Computed values

Calculations on adsorbed cyclo-SiSiSi on the (0001) surface of ruthenium with r²SCAN+rVV10//rev-vdW-DF2 (remark: the same calculation in rev-vdW-DF2 missed its lab check; an adsorbate's atoms are at most weakly bonded to each other) yield a formation energy w.r.t. SiH4(g) + H2(g) of -3.84 eV.
With HSE06 ΔSCF on r²SCAN geometries, we obtain for a Zn atom (neighbours O at 1.90, 2.04 and 2.12 Å; H at 1.66 Å; nearest metal Ga at 2.79 Å; 1.66 Å from the defect) at an O vacancy holding one H (charge +1; as H on metal; the missing O was bonded to 1 In and 3 Zn; nearest metals Zn at 1.9 Å, Zn at 1.9 Å, Zn at 2.3 Å, In at 2.4 Å and Ga at 3.6 Å) in amorphous phase of InGaZnO4 (270 K/ps quench) (remark: not checked against measurements; a learned potential made the glass; without the cell's charged background, about 0.2 eV higher per unit of positive charge) a core-electron binding energy shift ΔCEBE of Zn 2p from the Zn mean in the defect-free film of 0.91 eV.
With LAK on r²SCAN geometries, we obtain for an In atom (neighbours O at 2.05, 2.13, 2.15, 2.17 and 2.23 Å; nearest metal Ga at 2.89 Å; 2.36 Å from the defect) at an O vacancy (charge +1; the missing O was bonded to 3 In and 1 Ga; nearest metals Ga at 1.8 Å, In at 2.4 Å, In at 2.4 Å, In at 2.5 Å and Ga at 3.6 Å) in In-Ga-Zn oxide (amorphous, 2:1:2 metal atomic ratio) (remark: a learned potential made the glass; this form is never the stable one in HSE06) a l = 0 component of the spin population in the atom's PAW augmentation sphere of 0.001 electrons, a spin-up minus spin-down p occupancy of the atom's PAW sphere of -0.001 electrons and an on-site d spin population (PAW sphere) of 0.003 electrons.
Calculations on an O atom (in C4H15HfN2O3Si; bonded to Si and Hf; accepting an H bond from O) of the adsorbed product of the step Hf-O-H* + SiH(NMe2)3 → Hf-O-SiH(NMe2)2* + HNMe2 (earlier: HfCl4 binds at O-H and loses Cl as HCl, then H2O replaces the grafted group's Cl with OH, releasing HCl (three times)) on (101) face of alpha-cristobalite SiO2 carrying 4.9 hydroxyls per square nanometre as single silanols (adsorption density 0.61 nm⁻²) with r²SCAN ΔSCF on r²SCAN+rVV10 geometries (remark: not checked against measurements; the product may have lower forms) yield an O 1s chemical shift referenced to the oxygen atom bonded to 2 H in the free H2O molecule of -3.13 eV, an initial-state component of the O 1s binding energy shift with respect to O coordinated by 2 H atoms in gaseous H2O of -0.02 eV and an electronic relaxation part of the oxygen 1s XPS shift, referenced to O attached to 2 H in H2O vapour of -3.11 eV.